Calculated properties

V5CoPt4 (P4/mmm), (110) surface, 7.5 Å film | HSE06 hybrid DFT | work function: 4.72 eV
NbVMn2, (110) film, about 10 Å thick, with Co for the outermost Mn | HSE06 hybrid DFT | work function: 4.32 eV
Ga2Gd (P6/mmm), (11-20) slab, 4.2 Å film | HSE06 hybrid DFT | work function: 3.95 eV
Rh2Sn (Pnma), (110) slab, 10.0 Å film | BEEF-vdW | work function: 4.66 eV
Au3Ca2Pd2 (C2/m), (001) slab, 19.2 Å film | r2SCAN+SOC | work function: 4.37 eV
AgS6Ti3 (R-3), (11-20) slab, 8.8 Å film | BEEF-vdW | work function: 5.55 eV
La4InGa3 (R-3m), (11-20) surface, 5.3 Å film | HSE06 hybrid DFT (remark: doubtful: the cells may differ in a second way, such as a distortion that only some of them made, so their differences needn't come from the stated change) | work function: 2.92 eV
trirutile O6Ta2V, (100) slab, 9.5 Å film | DFT (PBEsol) (remark: not the ground state) | work function: 4.88 eV
Ti4SiBi2, (101) film, about 9 Å thick (on the ordered crystal's own axes) | r2SCAN meta-GGA | work function: 3.74 eV
CrIr5 (Amm2), (110) slab, 4.6 Å film | DFT (PBEsol) (remark: doubtful) | work function: 5.26 eV
As2GaY6 (P-62m), (10-10) slab, 6.8 Å film | HSE06 hybrid DFT | work function: 2.82 eV
FeNi4Pt3 (Immm), (010) slab, 3.7 Å film | HSE06 hybrid DFT | work function: 4.83 eV
Zr3TaN2 (Cmcm), (100) surface, 11.4 Å film | HISS | work function: 3.34 eV
In2Ti3 (R-3m), (10-11) slab, 7.8 Å film | DFT (PBEsol) | work function: 4.17 eV
Ta5TiW6 (Immm), (001) slab, 20.3 Å film | r2SCAN meta-GGA | work function: 4.90 eV
NbTa3V (C2/m), (100) slab, 13.2 Å film | DFT-LDA | work function: 3.62 eV
HfRhAs (Pnma), (010) surface, 7.8 Å film | HSE06 hybrid DFT | work function: 4.35 eV
Pt2In3 (P-3m1), (10-10) surface, 7.9 Å film | DFT (PBEsol) | work function: 4.50 eV
Co6HfZn5, (010) film, about 12 Å thick ({110} on the underlying cubic axes) | DFT (PBEsol) | work function: 4.77 eV
TaNbNi (Fddd), (100) surface, 6.3 Å film | HSE06 hybrid DFT | work function: 4.31 eV
Au3Y4Zn (P4/mmm), (110) slab, 12.6 Å film | DFT-LDA | work function: 3.64 eV
La3NiPt2Sn3 (P-62m), (10-10) slab, 13.1 Å film | DFT (PBEsol) | work function: 2.90 eV
Pd5AuIn6 (P2/m), (001) surface, 14.0 Å film | HSEsol | work function: 4.62 eV
LaIr4Ge6, (001) film, about 9 Å thick (on the ordered crystal's own axes) | HSE12s+SOC (remark: doubtful: this k-mesh is coarse for a metal) | work function: 4.84 eV